Calculated properties

crystal	symmetry	theory	result
NiTi$_{6}$Te$_{2}$	No. 189	r2SCAN	rigidity modulus 68.8 GPa; Young's modulus 175 GPa; negative ratio of transverse to axial strain 0.27; theoretical density 6.39 g/cc; inverse volume compressibility 128 GPa; universal anisotropic index 0.04
KTl2SbF6	P21/c	r2SCAN	energy above hull (E$_{hull}$) 94 meV per atom; energy of cohesion 3.60 eV atom⁻¹; theoretical density 5.71 g/cc; ΔH$_{f}$ (incl. SOC) -2.268 eV atom⁻¹